First-principles data

r2SCAN on r2SCAN+rVV10 geometries gives an O atom (in a molecule with no bond to the surface; bonded to C; accepting 2 H bonds from O) of intact adsorbed benzaldehyde on a-SiO2 (4.1 OH/nm²) (0.69 nm⁻² coverage) (remark: one small patch, and a learned potential made the glass; the surface is metastable, as it has a lower form; at best metastable, as a reacted form is lower) a Bader charge of O (ground state) of -1.19 e, a Bader charge of O (with the core hole, counting its charge) of -0.71 e and an adsorbate's gain of Bader electrons with the core hole (which overstates the charge transfer) of 0.11.
PBEsol predicts that Ge migration by the vacancy mechanism in Nb [Im-3m] (path: the lowest for long-range travel, on Nb's site, paired with a vacancy of Nb) (remark: this method makes the host too soft in shear; an unconfirmed saddle; this method missed its lab check) has a slope of the migration barrier with tensile biaxial strain in the (110) plane (minimum over orientations) of -30 meV/%, a slope of the migration barrier with tensile biaxial strain in the (110) plane (maximum over orientations) of 9 meV/% and a slope of the migration barrier with tensile strain under uniaxial stress along [100] of -7 meV/%.
CCSD(T)//ωB97X-D3(BJ) gives the gas-phase dissociative ionization e⁻ + n-C5H12 → CH3CH2CHCH2CH3⁺ + H + 2 e⁻ (parent molecule: pentane) a thermochemical threshold energy at 0 K of 11.33 eV.
LAK on r2SCAN geometries gives an O atom (bonded to 4 In; 2.94 Å from the defect) at an O vacancy holding one H (charge +1; as H on metal; the missing O was bonded to 1 In and 2 Zn; nearest metals Zn at 1.8 Å, In at 2.2 Å, Zn at 2.9 Å, Ga at 3.1 Å and Ga at 3.2 Å) in low-density amorphous structure of InGaZnO4 at 5.24 grams per cubic centimetre (remark: such values missed their lab check; a learned potential made the glass) a quadrupole coupling C_Q of ¹⁷O of 2.10 MHz.
ωB97M-V//ωB97X-D3(BJ) gives the gas-phase dissociation SeMe⁺ → Se⁺ + CH3 (remark: not checked against measurements) a dissociation energy at 0 K of 3.56 eV.
rev-vdW-DF2//r2SCAN+rVV10 gives the reaction HCl(g) → Cl(surface) + 1/2 H2(g) on initially clean Pt(111) after adsorption of 11.2 Cl atoms per nm² (0.80 nm^2 surface supercell) (remark: r2SCAN+rVV10 missed its lab check; a rebuilt layer, which a real surface needn't reach; r2SCAN+rVV10's magnetism here may be an artefact) a mean reaction energy (from zero up to this coverage) of -0.27 eV.
HSE06 gives wurtzite Al0.75Sc0.25N with Hf on 6.25% of the cation sites and compensating vacancies on 2.08% of the cation sites (stress-free, one quasi-random Al32Sc12Hf3N48 cell, single domain) (remark: not checked against measurements) an elastic constant C11 of 307 GPa, an elastic constant C12 of 152 GPa, an elastic constant C13 of 127 GPa, an elastic constant C33 of 214 GPa and an elastic constant C44 of 109 GPa.
PBEsol on HSE06 geometries predicts that the mean line of the regular Si atoms inside the amorphous SiO2 in a stack of SiO2 on Si(110) (model 2) (remark: one small model of the interface; the frozen core made Si's shifts 12% too large in test molecules) has a standard deviation over atoms of the initial-state Si 2p shift of 0.16 eV.
PBEsol predicts that the hafnium beryllium silicide HfBeSi [P6_3/mmc] (r2SCAN-optimized geometry) has a product ρλ of resistivity and mean free path (constant mean free path, along a) of 41.0 ×10⁻¹⁶ Ω m², a product ρλ of resistivity and mean free path (constant mean free path, along c) of 37.9 ×10⁻¹⁶ Ω m² and a product ρλ of resistivity and mean free path (constant mean free path, from the conductivity's mean over directions) of 39.9 ×10⁻¹⁶ Ω m².
ωB97X-D3(BJ) gives gaseous Mn(EtCp) (name: (ethylcyclopentadienyl)manganese) a Hirshfeld charge on the Mn atom of 0.16 e, a Hirshfeld charge on the ethylcyclopentadienyl ligand of -0.16 e, a Hirshfeld spin population on the Mn atom of 5.70 and a Hirshfeld spin population on the ethylcyclopentadienyl ligand of 0.30.
r2SCAN with HSE06 band edges gives interstitial N in cubic Y2O3 [Ia-3] (remark: a lower state may be missing; such peaks were too low in GaN) an emission peak if radiative (hole capture at charge -1) of 1.66 eV.
PBE0-D3(BJ)//ωB97X-D3(BJ) predicts that gaseous TiCl(NH2)⁻ (doublet, anion of: amidochlorotitanium) has an electronic energy of the quartet relative to the doublet of 0.02 eV.
optB88-vdW//rev-vdW-DF2 gives SiIN(CH3)2 adsorbed on Si-terminated TiSi(210) (axes b < c < a) (remark: the same calculation in rev-vdW-DF2 missed its lab check) a formation energy (against CH4(g), NH3(g), SiH4(g), HI(g) and H2(g)) of -0.92 eV.
transition-state theory on optB88-vdW//r2SCAN+rVV10 (no better than guessing on published processes) predicts that the initial uptake of RuO4 after the inhibitor butanethiol (100 Pa; a layer with a one-molecule gap in each cell wherever it stays) on bare TiN(100) versus amorphous SiO2 with 4.1 OH per nm² (precursor at 10 Pa) (remark: r2SCAN+rVV10 missed its lab check on sticking probabilities; first steps on ideal surfaces, not a film's selectivity; one patch of a glass that a learned potential made; the limits are for a further step that takes 1 s or no time; the slab has a lower form; this approach missed its lab check on selectivity; uptake on TiN(100) is rough) has a lower limit of log10 of the uptake rate on TiN(100) over that on SiO2 (150 °C) of 9.3, a lower limit of log10 of the uptake rate on TiN(100) over that on SiO2 (250 °C) of 7.7, a lower limit of log10 of the uptake rate on TiN(100) over that on SiO2 (350 °C) of 6.6, a upper limit of log10 of the uptake rate on TiN(100) over that on SiO2 (150 °C) of 21.4, a upper limit of log10 of the uptake rate on TiN(100) over that on SiO2 (250 °C) of 19.8 and a upper limit of log10 of the uptake rate on TiN(100) over that on SiO2 (350 °C) of 18.6.
r2SCAN gives interstitial N at the 30° Shockley partial in Si [Fd-3m] (Burgers vector 1/6⟨112⟩, line along ⟨110⟩, glide plane (111), core structure: glide set, with its core atoms paired along the line, one defect per 15.4 Å of line) (remark: not checked against measurements) a transition level above the bulk valence band (+1/0, at the core) of 0.28 eV, a transition level above the bulk valence band (0/-1, at the core) of 0.48 eV, a transition level above the bulk valence band (+1/0, in the bulk) of 0.24 eV and a transition level above the bulk valence band (0/-1, in the bulk) of 0.57 eV.
ωB97M-V//ωB97X-D3(BJ) predicts that the electron-induced cleavage of a free WOCl4(C2H4) molecule into neutral WOCl4, the C2H4⁺ fragment ion and 2 outgoing electrons (remark: not checked against measurements) has a thermochemical threshold energy at 0 K of 10.51 eV.
HSE06 predicts that a lead dopant on a gallium site (Pb_Ga) in alpha-GaN (lowest-energy configuration for each charge state) (remark: not checked against measurements) has a transition level above the valence band top at a hydrostatic volume change of -1.5% (0/-1) of 3.126 eV, a transition level above the valence band top at a hydrostatic volume change of +1.5% (0/-1) of 2.996 eV, a transition level above the valence band top at -2% biaxial strain in the (001) plane (0/-1) of 3.063 eV, a transition level above the valence band top at +2% biaxial strain in the (001) plane (0/-1) of 2.841 eV, a transition level above the valence band top at -1% strain under uniaxial stress along [100] (0/-1) of 3.033 eV and a transition level above the valence band top at +1% strain under uniaxial stress along [100] (0/-1) of 3.015 eV.
r2SCAN+rVV10 gives a copper dopant on an arsenic site (Cu_As) in monoclinic As2Se3 (4e position, CN = 3 (Se), average neighbour distance 2.43 Å) a Bader charge of the Cu atom (defect charge +2) of 0.45 e, a Bader charge of the Cu atom (defect charge 0) of 0.46 e and a Bader charge of the Cu atom (defect charge -2) of 0.37 e.
r2SCAN+rVV10 gives a Si atom (in Cl2Si; bonded to 2 Cl, and to 2 O of the surface) of reacted SiCl4 (split into Cl2Si (on O) and 2 × Cl (on Al)) on clean amorphous Al2O3 (0.90 nm⁻² coverage) (remark: one small patch, and a learned potential made the glass; other products may be lower) a shortest bond length Si-Cl of 2.00 Å, a longest bond length Si-Cl of 2.01 Å, a shortest bond length Si-O (to the surface) of 1.64 Å, a longest bond length Si-O (to the surface) of 1.65 Å and a height above the adsorbate-free surface's top heavy atom of 1.1 Å.
scalar-relativistic r2SCAN gives a single gas-phase pair of neutral O and Y atoms (lowest state identified, spin-unrestricted SCF) an expectation value of S² (0.15 Å apart) of 0.75, an expectation value of S² (0.2 Å apart) of 0.75, an expectation value of S² (0.25 Å apart) of 3.75, an expectation value of S² (0.3 Å apart) of 3.75, an expectation value of S² (0.35 Å apart) of 3.76 and an expectation value of S² (0.4 Å apart) of 3.76.
r2SCAN+rVV10 predicts that wurtzite-structure AlN with 50% of its cation sites occupied by Sc (fully relaxed, single Al24Sc24N48 SQS) (remark: this method missed its lab check) has an optical permittivity perpendicular to c of 5.36 and an optical permittivity along c of 5.72.
HSE06 on r2SCAN+rVV10 geometries gives polar orthorhombic HfO2 (space group Pca2_1) with 3.12% of the cations replaced by Al and 1.56% of the anions replaced by F (zero stress, one Hf31AlO63F SQS supercell, best unconstrained minimum-energy path found for switching 32 f.u.) (remark: not checked against measurements) a switching barrier of 74.8 meV per formula unit.
PBEsol ΔSCF on r2SCAN geometries gives a vacant hafnium site (Va_Hf) in hafnium zirconium oxide HfZrO4 [Pc] (polar orthorhombic phase, Hf and Zr in alternate (001) planes, charge -4, atom: Hf with 7 O at 2.05 to 2.23 Å, 3.5 Å from the defect) (remark: such values missed their lab check, which had only other elements; the frozen core may make Hf's shifts 10 to 20% too large) a core-level Hf 4f binding-energy shift (relative to the perfect crystal) of -0.76 eV.
rev-vdW-DF2 predicts that adsorbed BHOC(CF3)(CHC(CF3)(O)) on Ir(111) (remark: this method missed its lab check; some starts fell apart, so it may be short-lived) has a formation energy (against BH3(g), H2O(g), CH4(g), HF(g) and H2(g)) of 6.22 eV.
PBE0-D3(BJ) gives gaseous CoCl3 a dipole moment of 0.00 D, a HOMO energy of -9.21 eV, a calculated HOMO-LUMO gap of 4.16 eV, a zero-point energy of 9.9 kJ/mol, a standard entropy at 298 K of 339 J/(mol K) and a harmonic wavenumber of the strongest infrared band of 473 cm-1.
ωB97X-D3(BJ) predicts that gaseous RhH(acac)(cod)Cl (acac: acetylacetonate, cod: 1,5-cyclooctadiene) (remark: a species has a lower, rearranged form) has a dipole moment of 5.66 D.
harmonic transition-state theory on RPBE//rev-vdW-DF2 gives the dissociation of adsorbed CHCHCH into adsorbed C2H2 and CH on the Si-terminated (112) surface of tetragonal MoSi2 (remark: the surface itself rearranges) a log10 of the forward rate constant in s⁻¹ (200 °C) of 0.1, a log10 of the forward rate constant in s⁻¹ (300 °C) of 2.3, a log10 of the forward rate constant in s⁻¹ (400 °C) of 3.9 and a log10 of the backward rate constant in s⁻¹ (300 °C, per site at unit coverages) of 2.4.
rev-vdW-DF2//r2SCAN+rVV10 gives clean AlN(10-10) with adsorbed HCOOH (not dissociated, surface concentration 1.08E14 cm-2) (remark: not checked against measurements; at best metastable, as a reacted form is lower in r2SCAN+rVV10) an adsorption energy (negative if bound) of -2.24 eV.
RPBE//r2SCAN+rVV10 predicts that bis(cyclopentadienyl)ruthenium adsorbed on bare Cu(111) (0.88 nm² cell) (remark: not checked against measurements) has a molecular adsorption energy (negative if bound) of 0.45 eV.
LAK on r2SCAN geometries gives an O atom (neighbours Zn at 1.92 Å (which has 4 O), Zn at 1.94 Å (4 O), Zn at 1.95 Å (4 O), Zn at 2.14 Å (4 O); 2.42 Å from the defect) at interstitial H (charge -1; as H on metal; nearest metals Zn at 1.6 Å, Zn at 1.7 Å, Zn at 2.7 Å, Zn at 2.7 Å and Zn at 2.8 Å) in amorphous In-Zn oxide (In:Zn = 1:5) (remark: such values missed their lab check; a learned potential made the glass; usually not the lowest form at this charge) a quadrupole coupling C_Q of ¹⁷O of 2.81 MHz and a field-gradient asymmetry η of 0.73.
ωB97X-D3(BJ) predicts that gaseous GeMe3(StBu)⁻ (doublet, anion of: (tert-butanethiolato)trimethylgermane) (remark: the ion is at best metastable) has a highest Hirshfeld spin population on one methyl ligand of 0.17 and a Hirshfeld spin population on the tert-butanethiolato ligand of 0.35.
ωB97M-V/SMD//B3LYP-D4 gives the second intermediate in the aqueous cleavage of the Hf-O bond of Hf(OH)3-OY(OH)2(H2O) (a cluster model of doped or mixed HfO2) by HF with H3O⁺ (3 further explicit waters, etchant at 1 mol/L, its parts already together, a path on which the metal first binds the new group; at this point: with the bond whole and a new group other than water on the metal) a Hf-O Wiberg bond order (bond to the leaving group) of 0.18, an intrinsic atomic orbital charge on the central Hf of 1.77 e, an intrinsic atomic orbital charge on the leaving O of -0.67 e and a Hf-F Wiberg bond order (new bond) of 0.62.